First-principles data

According to HSE06, a (101) slab of ordered Sn0.5Ge0.5Se2 in No. 112 (t_film = 15.1 Å) has a mean distance to the nearest neighbour of 2.401 Å, a distance between the film's outermost nuclei of 14.46 Å and a shortest distance between two atoms of 2.345 Å.
According to PBEsol, a (010) slab of ordered Cd0.2Zn0.8Se0.6Te0.4 in No. 44 (t_film = 6.3 Å) has a mean distance to the nearest neighbour of 2.481 Å, a distance between the film's outermost nuclei of 4.737 Å and a shortest distance between two atoms of 2.402 Å.
According to r2SCAN, a (100) slab of nickel selenide in No. 136 (t_film = 9.6 Å) has a mean distance to the nearest neighbour of 2.313 Å, a distance between the film's outermost nuclei of 7.609 Å and a shortest distance between two atoms of 2.295 Å.
At the r2SCAN level, a (11-20) slab of ordered Hf0.5Zr0.5As0.5P0.5 in No. 164 (t_film = 7.4 Å) shows a mean distance to the nearest neighbour of 2.542 Å, a distance between the film's outermost nuclei of 5.982 Å and a shortest distance between two atoms of 2.462 Å.